Calculated properties

## orthorhombic LaRhO3, at a temperature of 300 K
r²SCAN results
lattice thermal conductivity: 6.2 W/(m K)
isotopically pure lattice thermal conductivity: 6.2 W/(m K)
lattice thermal conductivity in 100 nm grains: 4.3 W/(m K)
lattice thermal diffusivity: 2.3 mm²/s
isochoric heat capacity: 2.66 MJ/(m³ K)
heat capacity weighted anharmonic linewidth percent of frequency: 2.1
expt.: thermal conductivity 1.5 W/(m K) (GdFeO3 type, polycrystal, 300 K)

## Cu2CrSe4 (I-42m), at a temperature of 300 K
r2SCAN+rVV10 results
median free path (heat carriers): 45 nm
median speed (heat carriers): 1.9 km/s
median lifetime (heat carriers): 22 ps